Computed values

Task: estimate the PET-OMat-S (machine-learned potential) result for tetragonal Ag<sub>2</sub>CdPbTe<sub>4</sub> [I-42m, no. 121].
Answer: Hill-averaged shear modulus G<sub>H</sub> 9.39 GPa, isotropic Young's modulus in the Voigt–Reuss–Hill (VRH) scheme 25.85 GPa, elastic stiffness constant C<sub>11</sub> 42.64 GPa, elastic stiffness constant C<sub>12</sub> 32.49 GPa, elastic stiffness constant C<sub>13</sub> 30.95 GPa and elastic stiffness constant C<sub>33</sub> 41.47 GPa

Q: What does HISS give for hexagonal Au<sub>5</sub>Ti [P-62m, no. 189]?
A: The Hill-averaged shear modulus G<sub>H</sub> is 39.39 GPa, the isotropic Young's modulus in the Voigt–Reuss–Hill (VRH) scheme is 109.1 GPa, the elastic stiffness constant C<sub>11</sub> is 237.8 GPa, the elastic stiffness constant C<sub>12</sub> is 160.6 GPa, the elastic stiffness constant C<sub>13</sub> is 104.0 GPa and the elastic stiffness constant C<sub>33</sub> is 225.3 GPa.

Task: estimate the PET-OMat-S (machine-learned potential) result for Mg3HfTi2N6 [C2/m].
Answer: Hill-averaged shear modulus G<sub>H</sub> 135.3 GPa, isotropic Young's modulus in the Voigt–Reuss–Hill (VRH) scheme 329.6 GPa, ν<sub>VRH</sub> 0.218, longitudinal sound speed in the polycrystalline material 8.108 km s⁻¹, polycrystalline transverse sound velocity 4.868 km s⁻¹ and Debye temperature (elastic) 733.3 K

Q: What does PET-OMat-S (machine-learned potential) give for tetragonal AgAlLaSi<sub>2</sub> [I4mm, no. 107]?
A: The Hill-averaged shear modulus G<sub>H</sub> is 26.37 GPa, the isotropic Young's modulus in the Voigt–Reuss–Hill (VRH) scheme is 71.36 GPa, the elastic stiffness constant C<sub>11</sub> is 104.1 GPa, the elastic stiffness constant C<sub>12</sub> is 72.28 GPa, the elastic stiffness constant C<sub>13</sub> is 64.10 GPa and the elastic stiffness constant C<sub>33</sub> is 120.1 GPa.